SCAN gives In$_4$P$_2$BiSb (#25) a theoretical band gap of 0.00 eV.
M06-SX gives PbMoSe$_3$Te (#6) a theoretical band gap of 0.00 eV.
hybrid DFT (HSE06) gives TaMo$_6$Cr (#12) (ordered C2/m structure) a theoretical band gap of 0.00 eV.
HSE12s gives CsNaBr2 (P4/nmm) a theoretical band gap of 5.13 eV.
vdW-DF predicts that BaGeAs$_2$O$_8$ (#12) (+1.6% equibiaxial strain in (001), other strain components zero) has a theoretical band gap of 2.87 eV.
PBEsol+DMFT gives TaVSi$_6$C$_8$ (#6) (-1.5% [100] uniaxial strain) a theoretical band gap of 0.00 eV.
DFT-PBEsol predicts that MnAgIn2Te4 (I-42m) has a theoretical band gap of 0.00 eV.
HSE06+D3(BJ) gives WTi$_2$S$_2$Te$_4$ (#156) (using the WMo$_2$S$_2$Te$_4$ cell parameters) a theoretical band gap of 0.00 eV.